Simulation summary

Calculations on BaNiSi (P4/nmm) with r2SCAN+rVV10 yield a formation energy of -0.5 eV/atom.
With DFT (r2SCAN), we obtain for RhPd5In6 (Cmmm) a formation energy of -0.5 eV/atom.
With DFT (r2SCAN), we obtain for LiBiPd2O4 (P4/nmm) a distance to the next valence band of 0.64 eV.
With DFT (r2SCAN), we obtain for V4W4Mo3 (I4/mmm) a states at Fermi level with spin-orbit coupling of 0.55 per eV per atom.
With r2SCAN+rVV10, we obtain for C15H18BrNO3 (P21) a computed least direct gap of 2.90 eV.
With r2SCAN+rVV10, we obtain for InOF (Pmmn) a hole mass (along b) of 0.74 m_e, a hole mass (along a) of 3.1 m_e and a hole mass (along c) of 21 m_e.
Calculations on Ag8ZnGa2 (C2/m) with DFT (r2SCAN) yield an electrons per atom (filled shells, Ga 4p) of 2.6 and a band centre from the Fermi level (filled shells, Ga 4p) of -3.51 eV.
With DFT (r2SCAN), we obtain for Ta5Nb2 (I4/mmm) a bulk modulus of 195 GPa.